Simulation summary

| Formula | Symmetry | System | Method | Remark | Result |
|---|---|---|---|---|---|
| free-standing (001) slab of polar orthorhombic (Pca21) Hf₀.₅Zr₀.₅O₂ with 6 cation layers | - | c-axis polar, Hf and Zr planes alternating, (1×2) cell, 2 OH⁻ adsorbed at the positive polar face and 2 H⁺ at the negative polar face, 1 Zn substituted for Hf and 1 O vacancy in each 53 Å² cell, dopants in the first cation layer of the negative polar face | LDA on r2SCAN+rVV10 geometries | not checked against measurements; includes a lasting rearrangement of the host; sensitive to the arrangement of H | change in vacuum-level discontinuity on dopant incorporation (surface with positive polarization charge minus surface with negative polarization charge) -0.87 eV |
| amorphous In-Ga-Zn oxide (In:Ga:Zn = 2:1:3) | - | In atom (with a share of the trapped electrons; neighbours O at 2.08, 2.22, 2.26, 2.45 and 2.46 Å; nearest metal Zn at 2.58 Å; 4.91 Å from the defect) at interstitial H (charge -1; as a hydroxyl; nearest metals Zn at 2.4 Å, Ga at 2.4 Å, Zn at 2.4 Å, Zn at 2.7 Å and Ga at 3.1 Å) | r2SCAN ΔSCF | not checked against measurements; a learned potential made the glass; it may ionize in a larger cell; metals trap two of the electrons, and in HSE06 such forms are almost never as stable as charge +1; without the cell's charged background, about 0.2 eV higher per unit of positive charge | In 3d chemical shift in binding energy, referenced to the average of all In sites in the defect-free film -1.04 eV |
| RhSi | Pnma | vacancy-mediated migration of ruthenium, at a Rh lattice site with a paired Rh vacancy, cell axes ordered b < a < c | RPBE on r2SCAN geometries | not checked against measurements; activation energies built on it missed their lab check | migration energy along [010] 2.63 eV; upper limit of the migration energy within the (001) plane 2.76 eV; upper-bound activation energy for migration in three dimensions 3.40 eV; energy of the highest solute–vacancy exchange transition state above the lowest-energy solute–vacancy pair 2.63 eV |
| the reaction ZrF2* → ZrF* + F* on Al-terminated D023-ZrAl3(110) | - | - | r2SCAN+rVV10//rev-vdW-DF2 | the same calculation in rev-vdW-DF2 missed its lab check; the saddle has no imaginary mode on a rigid slab | ETS − EIS, with the adsorbed reactant as initial state 1.05 eV |
| quartz (SiO₂) | P3₂21 | zirconium atom occupying a silicon lattice site next to potassium in an interstitial position, charge 0, spin 1/2, about C1 symmetry, nucleus: Zr with 4 O at 1.98 to 2.03 Å, part of the defect and with the most spin | PBEsol on HSE06 geometries | not checked against measurements; this charge is never the stable one | e²qQ/h (⁹¹Zr) -61.8 MHz |
| initially bare Ru(10-10), then modified (added O: 6.5 per nm²) | - | recoil ejection of O from the surface, kick along the outward normal to the O atom, which has 3 O-Ru bonds to the surface and is outermost, 0.92 nm² cell at 0 K | RPBE on r2SCAN geometries | the same calculation in r2SCAN missed its lab check on differences between elements' cohesive energies | unrelaxed removal energy of neutral O (all atoms fixed) 5.16 eV |
| zinc-blende CdTe | - | boron atom occupying a cadmium lattice site | r2SCAN+rVV10 | - | Bader charge on B for defect charge state q = +1 0.13 e |
| oxygen vacancy near the a-Y₂O₃/a-SiO₂ interface | - | 1.7 Å deep in the a-Y₂O₃ layer measured from interface 1, bonded to 4 Y | hybrid DFT (HSE06) | one site in one model | total spin magnetic moment (q = +1) 1 μ_B; smallest Y-Y interatomic distance across the vacant site (charge state +1) 3.41 angstrom; largest atomic Hirshfeld spin population, on Y, charge state +1 0.34 μ_B |
| Si–Ge bond oxidation in SiH₂(GeH₃)-GeH₃ (SiGe model cluster) by aqueous HO₂⁻ | - | 2 more waters included explicitly, 1 mol dm⁻³ etchant, oxidation proceeds stepwise | LC-ωPBE-D3(BJ)/SMD//B3LYP-D4 | this method missed its lab check; the change with temperature is unreliable; ωB97M-V's barriers for Ge and SiGe are far above those from measured etch rates | decadic logarithm of the Eyring–Polanyi rate per bond in s⁻¹ at 80 °C with etchant at 1 mol dm⁻³ -0.2 |
| cubic diamond (C) | - | carbon interstitial, charge -1, D2 but nearly D2d symmetry, atom: the defect's C, with 3 C as neighbours | DFT (r2SCAN) | - | ωE (stiffest axis, all other atoms clamped) 1514 1/cm; Einstein-oscillator wavenumber ν̃_E for one atom vibrating along its second-stiffest axis in an otherwise rigid lattice 1294 1/cm; Einstein-oscillator wavenumber ν̃_E for one atom vibrating along its axis of smallest force constant in an otherwise rigid lattice 414 1/cm |
| bare (110) surface of RuO₂ | - | ordered monolayer of the carboxylic acid C5H10O2 (R-COOH → RCOO* + H*, R = butyl, H* on a surface anion), molecular coverage 5.1 nm⁻², 2 per periodic cell | r2SCAN+rVV10 on rev-vdW-DF2 geometries | not checked against measurements; r2SCAN+rVV10's magnetism here may be an artefact | work function of the surface without the monolayer 5.61 eV |
| gas-phase protolysis Al(CH3CH(CH3)O)(CH3)2 + CH3C(O)OH → Al(CH3CH(CH3)O)(CH3C(O)O)(CH3) + CH4 | - | - | PBE0-D3(BJ)//ωB97X-D3(BJ) | the same calculation in ωB97M-V missed its lab check on activation energies | activation enthalpy ΔH‡ at 298 K for the singlet pathway from isolated reactants -82.7 kJ mol⁻¹ |
| Cu_Al at the Al-terminated θ-CuAl₂(001)/TiN(001) coincidence interface | - | 0.72 nm² per antisite atom, 1:4 surface unit cells, rotation angle 0°, misfit strains of 0.3% and 0.3% taken up by TiN | DFT (r2SCAN) | this method missed its lab check; an idealized interface, with no sites tried inside the TiN | change in work of separation per antisite atom from the Rice–Wang model, antisite on the TiN fracture surface, negative for embrittlement 2.91 eV; change in the ideal work of separation per unit area, antisite on the TiN fracture surface 0.65 J/m^2 |
| polar orthorhombic HfO₂ (space group 29) with cation-site Y at 6.25% and compensating O vacancies on 1.56% of the O sublattice | - | (111) film, +1% biaxial strain, Hf₃₀Y₂O₆₃ SQS cell, homogeneous polarization switching via Pbcm with O crossing the cation planes | HSE06 on r2SCAN+rVV10 geometries | not checked against measurements | polarization reversal barrier 196.5 meV per formula unit |
| rutile GeO₂ | - | gallium atom occupying a germanium lattice site next to a silicon atom occupying a germanium lattice site, charge +1, spin 1, about Cs symmetry, nucleus: Ge with 6 O at 1.82 to 1.98 Å, 1.98 Å from the atom with the most spin | r2SCAN on HSE06 geometries | - | ⁷³Ge quadrupolar coupling constant 17.5 MHz; site spin magnetisation (Voronoi-cell integration) -0.009 electrons |
| (2×1) Ge(001) with Cl termination everywhere else | - | band of the Ge-H stretch of GeH bonded to three Ge (one mode per cell) at the reacting site after the step SiH4(g) → SiH3* + H* (at the two atoms of one dimer (bare Ge and bare Ge)), cell area 2.6 nm² | r2SCAN+rVV10 | not checked against measurements; the product may have lower forms | absolute IR intensity A per cell (E-field perpendicular to the surface) 5.0 km/mol |
| SiH3N(CH3)2 adsorbed on Co/Si-terminated CoSi(100) precovered with 0.6 iPr-dad per nm² | - | 1.56 nm² cell, iPr-dad: 1,4-diisopropyl-1,4-diazabutadiene | rev-vdW-DF2 | this method missed its lab check on clean surfaces; it may split as it lands | Ead (negative = bound) -2.01 eV |
| interstitial F near the interface of amorphous SiO2 on amorphous InGaZnO4 | - | 1.7 Å into the amorphous InGaZnO4 from interface 2, bonded to 1 Ga + 1 Zn at charge +1, bonded to 1 In + 1 Zn at charge -1, Fermi level at the VBM of amorphous InGaZnO4, against F2 molecules | DFT (r2SCAN) | one site in one model; its depth differs with its charge; not checked against measurements | formation energy (q = -1) -1.31 eV |
| Al₃O₃N in non-crystalline form | - | reaction Al-N + HCl → Al-Cl + H-N of one molecule with one Al-N bond, at one 1.97 Å bond picked as typical, with the attacked Al bonded to 3 O and 2 N, and the leaving N to 4 Al at angles of 88°, 98° and 124° to the bond, before the molecule comes | r2SCAN+rVV10 | a learned potential made the glass | net Bader charge of the aluminum atom under attack 2.47 e; net Bader charge on the departing N -2.37 e |
| clean wurtzite ZnO(10-10) | - | surface Zn atom (bonded to 3 O, and to Si of the adsorbate; 0.3 Å above the adsorbate-free surface's top heavy atom) beside the adsorbed product of the step SiCl3* → SiCl2* + Cl* (earlier: Si2Cl6 dissociates at its bond to SiCl3; SiCl3 = trichlorosilyl), adsorbed at a surface density of 0.75 × 10¹⁴ per cm² | r2SCAN+rVV10 | the product may have lower forms | Zn-O bond length (min) 1.98 angstrom; maximum Zn–O bond length 2.19 angstrom; length of the Zn-Si bond to the adsorbed species 2.34 angstrom |
| cubic GaP | - | sulfur atom occupying a phosphorus lattice site next to a gallium vacancy defect, charge -1, spin 1/2, about Cs symmetry, nucleus: Ga with 4 P at 2.33 to 2.38 Å, 2.33 Å from the atom with the most spin, mean of 2 alike | hybrid DFT (HSE06) | - | site spin magnetisation (Voronoi-cell integration) 0.005 electrons; atomic s spin population ρs (PAW sphere) -0.003 electrons; integrated p spin density inside the atomic PAW sphere -0.001 electrons; d-projected spin magnetization within the atom's PAW sphere 0.005 electrons |
| the reaction SiI3OCH(CH3)2* → SiI2OCH(CH3)2* + I* on Si/Ti-terminated C54-TiSi2(131) (axes a < b < c) | - | - | harmonic transition-state theory on optB88-vdW//rev-vdW-DF2 | the same calculation in rev-vdW-DF2 missed its lab check on barriers; an adsorbate has partly split; it probably has a faster way to split | log10 kf(200 °C) in s⁻¹ 12.2; log10 kf(300 °C) in s⁻¹ 12.2; log10 kf(400 °C) in s⁻¹ 12.2 |
| Cl on O's site in amorphous In-Ga oxide (In:Ga = 1:5) | - | Fermi level at the conduction band minimum, against ½Cl2 and ½O2 | HSE06 (relaxed in HSE06) | a learned potential made the glass; not checked against measurements; some of its traps are shallow in r2SCAN, and may ionise in a larger cell | σ of the defect formation energy E^f over all sampled sites for q = -1 0.59 eV |
| gas-phase dissociative electron attachment e⁻ + Mg(NEt2)(OH) → Mg(OH)⁻ + NEt2 | - | - | CCSD(T)//ωB97X-D3(BJ) | not checked against measurements | 0 K thermochemical limit for the reaction 1.94 eV |
| α-Al2O3 | R-3c | C on Al's site next to Ga on Al's site, charge +2, spin 1/2, about C1 symmetry, nucleus: O with 3 Al at 1.77 to 1.87 Å, 2.74 Å from the atom with the most spin | r2SCAN on HSE06 geometries | in a test radical the isotropic part was over 25% off the all-electron value | isotropic part of the ¹⁷O hyperfine tensor -5.09 MHz; A_dip(¹⁷O) (A∥ = A_iso + 2A_dip) -5.26 MHz |
| ZnF₂(110) facet | - | ligand transfer F* + GaCl3 → Cl* + GaFCl2, which hands Cl to a top Zn atom (originally bonded to 5 F), 1.65 nm² surface cell | rev-vdW-DF2//r2SCAN+rVV10 | not checked against measurements | reactant adsorption energy before reaction (negative means binding) -1.63 eV; net reaction energy including product desorption, relative to the separated reactants 0.05 eV |
| clean (100) surface of MgO | - | surface Mg atom (bonded to 5 O, and to O of the adsorbate; 0.1 Å above the adsorbate-free surface's top heavy atom; one of 4 alike) beside intact adsorbed Si(OEt)4, adsorbed at a surface density of 0.71 × 10¹⁴ per cm² | r2SCAN ΔSCF on r2SCAN+rVV10 geometries | its lab check passed, but had no case like this; its calibration, in a metal, may not carry over | EB(Mg 2p3/2) (adsorbate-free surface E_vac = 0, calibrated to one experimental line) 53.75 eV |
| tetragonal SnO₂ (P42/mnm) doped with 5.7×10²⁰ cm⁻³ I (1.04% of the O sites) | - | neutral dopants in periodic images, cell of undoped host at r2SCAN, Cs, no SOC | DFT (r2SCAN) | the same calculation in HSE06 missed its lab check; another form is close in energy, and other methods may prefer it | theoretical Eg(charged) − Eg(neutral) for the undoped host with as many extra electrons in jellium -0.003 eV; optical gap widening in a charged cell of the undoped host with as many extra electrons and a uniform positive background 1.026 eV; optical effective mass of the undoped host with the same number of electrons added in a jellium background 0.344 m_e; unscreened ħω_p (undoped host, same electron count, jellium background) 1.52 eV |
| reaction Pt(acac)2(g) + 23 H2O2(g) → Pt(s) + 10 CO2(g) + 30 H2O(g) | - | acac: acetylacetonate | RPBE//rev-vdW-DF2 | this method missed its lab check, putting depositions too far uphill | electronic contribution to the reaction energy -73.88 eV; reaction free energy at 200 °C with each gas at 1 bar -84.86 eV; reaction free energy at 300 °C with each gas at 1 bar -87.02 eV; reaction free energy at 400 °C with each gas at 1 bar -89.12 eV |
| gaseous VCl2 | - | name: vanadium dichloride | binary-encounter-Bethe (BEB) theory on G0W0 levels//ωB97X-D3(BJ) | not checked against measurements | electron-impact ionisation rate coefficient for Maxwellian electrons at kT = 2 eV 2.4e-16 m³/s; electron-impact ionisation rate coefficient for Maxwellian electrons at kT = 3 eV 2.2e-15 m³/s; electron-impact ionisation rate coefficient for Maxwellian electrons at kT = 5 eV 1.5e-14 m³/s; electron-impact ionisation rate coefficient for Maxwellian electrons at kT = 10 eV 7.8e-14 m³/s |
| fluorinated (-111) facet of m-HfO₂ carrying 18.3 F per nm² | - | one impact of a neutral 50 eV Ar atom, incident along the normal, on a line that passes 1.88 Å from F 1.8 Å above the top and 1.18 Å from F 1.2 Å above the top, slab at 0 K | r2SCAN molecular dynamics | not checked against measurements; one trajectory, not a mean | number of the slab's bonds left broken between the atoms that remain, after relaxing 6; number of new bonds in the slab between the atoms that remain, after relaxing 3 |
| Si dangling bond (backed by two Si and one O) with added SH near the interface of SiO2 on Si0.75Ge0.25(001) strained to Si | - | depth in Si₀.₇₅Ge₀.₂₅ = 0.8 Å, relative to interface 2 | DFT (r2SCAN) | one site in one model; shallow levels aren't counted; a lower structure may be missing | q (E_VBM ≤ EF ≤ E_CBM, Si₀.₇₅Ge₀.₂₅) 0.00 e |